First-principles data

| Compound | Space group | Case | Theory | Remark | Result |
|---|---|---|---|---|---|
| Sc6ZnIn | P4/mmm | neutral indium vacancy (V_In), vs. pure elements, 32 atoms/cell | GAM | doubtful: it includes the strain energy of another functional's geometry | formation energy 3.95 eV |
| AuAsTe(001) | C2/m | film 6.6 angstroms in thickness | DFT-HSE06 | - | computed smallest direct gap 1.592 eV |
| Hf2CN4(10-11) | P-3m1 | film 11.3 angstroms in thickness | DFT-PBEsol | - | ionization potential 5.60 eV |
| SrAlSiH | - | (11-20) slab, t ≈ 8 Å, outermost H atoms replaced with Cl | HISS | - | computed band gap 1.23 eV |
| Ti2Au(001) | I4/mmm | film 5.6 angstroms in thickness | DFT-r2SCAN | - | density of states within about 0.2 eV of the Fermi level 2.435 states/eV per atom |
| Ni3Zn2O8 | C2/m | substitutional sulfur on the oxygen site (S_O) (next to 3 Ni), 12.5% S doping | PBEsol+SOC | doubtful: the moment doesn't fit the electron count, so bands are partly filled on this k-mesh | net spin moment of the cell 0.864 μB; largest spin moment on one atom 0.459 μB; largest orbital moment on one atom, in size 0.051 μB |
| Pt5S4Se5Te | P3m1 | substitutional indium on the platinum site (In_Pt) (site 3 of 5), 1 in every 15 substituted | HSE06+D3(BJ) | - | computed gap between filled and empty levels 0.000 eV |
| silver zinc tin sulfide (Ag2ZnSnS4) | I-42m | substitutional niobium on the tin site (Nb_Sn), 1 in every 4 substituted | SOGGA | doubtful: the moment doesn't fit the electron count, so bands are partly filled on this k-mesh | computed widest gap near the Fermi level 0.534 eV; computed gap between filled and empty levels 0.000 eV |